1. amorphous InGaZnO<sub>4</sub> surface with an OH density of 6.9 nm⁻², reaction O-[C3H9Si]* + HfCl4 → O-HfCl3* + [C3H9Si]Cl at a full inhibitor layer of (dimethylamino)trimethylsilane (bound by SiMe3(NMe2) + H* → SiC3H9* + C2H7N; 3.4 per nm²), 1.16 nm² cell, gas at 10 Pa: transition-state theory on r2SCAN+rVV10 (remark: not checked against measurements; one patch of a glass that a learned potential made; the slab has a lower form; with estimated vibrations) log10 of the first-order pre-exponential factor for reaction of the adsorbed species in s⁻¹ at 250 °C 10.6, common logarithm of the forward reaction rate coefficient (per second, from the adsorbed state) at 250 °C -6.8
2. first transition state in the aqueous cleavage of the Si-Cl bond of SiCl2(OH)-Cl by acid hydrolysis with H3O⁺, 3 further explicit waters, etchant at 1 mol/L, associative path; at this point: Si-O forms: ωB97M-V/SMD//B3LYP-D4 Wiberg bond index of the Si–Cl bond to the leaving group 0.77, q<sub>IAO</sub>(central Si) 1.39 e, net atomic charge of the leaving Cl from IAO population analysis -0.40 e, Si-O Wiberg bond order (forming bond) 0.22
3. amorphous SiO<sub>2</sub> surface with an OH density of 4.1 nm⁻², reaction [C2H3O2]* + Hf(MeCp)2Me2 → Me* + [C2H3O2]Hf(MeCp)2Me (Hf(MeCp)2Me2 = dimethylbis(methylcyclopentadienyl)hafnium) at a full inhibitor layer of acetic acid (bound by AcOH + OH* → C2H3O2* + H2O; 3.4 per nm²), 1.45 nm² cell: rev-vdW-DF2//r2SCAN+rVV10 (remark: not checked against measurements; an unconfirmed saddle; one patch of a glass that a learned potential made; the slab has a lower form) transition-state energy relative to the separated reactants 0.61 eV, surface reaction barrier starting from the adsorbed state 1.40 eV
4. polar orthorhombic (Pca21) ZrO2 with Ti on 6.25% of the cation sites, (001) film at +3% biaxial strain, one quasi-random Zr30Ti2O64 cell, single domain, axis 1 the long one and 3 along the polarization as counted from fluorite: r2SCAN+rVV10 (remark: not checked against measurements) effective piezoelectric coefficient d<sub>33</sub>,f of a clamped film along the film normal -11.01 pm/V
5. adsorbed Mo(CO)3 on Mo(321): r2SCAN+rVV10//rev-vdW-DF2 (remark: the same calculation in rev-vdW-DF2 missed its lab check) formation energy ΔE<sub>f</sub> with respect to solid molybdenum and gaseous CH<sub>4</sub>, H<sub>2</sub>O and H<sub>2</sub> 2.05 eV
6. diamond cubic Si (space group Fd-3m), Cd on Si's site, charge +1, spin 3/2, about Td symmetry, nucleus: Si with 3 Si at 2.33 Å and 1 Cd at 2.58 Å, 2.58 Å from the atom with the most spin, mean of 4 alike: HSE06 N↑ − N↓ in the atom's Voronoi cell 0.302 electrons, N<sub>s</sub>↑ − N<sub>s</sub>↓ in the atom's PAW sphere 0.008 electrons, N<sub>p</sub>↑ − N<sub>p</sub>↓ in the atom's PAW sphere 0.119 electrons, d contribution to the site's PAW-sphere spin magnetisation 0.004 electrons
7. aminated monoclinic HfO<sub>2</sub>(001) (3.8 bridging NH<sub>2</sub>/nm², 3.8 bridging OH/nm²) after adsorption of 0.9 HF/nm², 1.05 nm² cell: r2SCAN+rVV10 (remark: a rebuilt layer, which a real surface needn't reach; the starting surface has a lower form) mean net atomic charge (Bader) before modification, surface N that gains 1 added H neighbors -1.33 e, average Bader charge on surface N atoms with 1 added H, after surface modification -1.19 e, ⟨d(N–Hf)⟩ of the intact back bonds before modification for surface N bonded to 1 of the added H atoms 2.200 angstrom, mean N–Hf back-bond length after modification, intact back bonds of surface N bonded to 1 added H 2.339 angstrom
8. MoSi<sub>2</sub> (molybdenum disilicide) (space group I4/mmm, no. 139), self-supporting film (orientation (110), thickness 0.68 nm), 3 atomic layers, with 5.6 Cl atoms/nm² adsorbed in an ordered layer on the top face, 300 K, current along [1-10]: RPBE on rescaled r2SCAN geometries (remark: not checked against measurements) ballistic-limit G/W 5.32 G₀/nm, specific ballistic conductance G<sub>b</sub>/A 0.601 ×10¹⁵ S/m², ballistic conductance per unit area relative to bulk 5.19, conductivity ratio σ/σ<sub>bulk</sub> assuming equal, constant relaxation times 2.83, ballistic conductance ratio G/G<sub>clean</sub> (same crystallographic direction) 0.954